Calculated properties

We ran HSE on a gallium–gallium defect pair (GaAs–GaAs) in zinc-blende gallium arsenide (charge 0, spin 1, about Cs symmetry, nucleus: As with 4 Ga at 2.45 to 2.48 Å, 3.92 Å from the atom with the most spin, mean of 2 alike) (remark: the ground state is unsure; the isotropic part lacks core polarization; in a test radical the isotropic part was over 25% off the all-electron value) and found that its isotropic ⁷⁵As hyperfine coupling a is 19.7 MHz and its axial ⁷⁵As hyperfine coupling b (A∥ = a + 2b) is 6.97 MHz.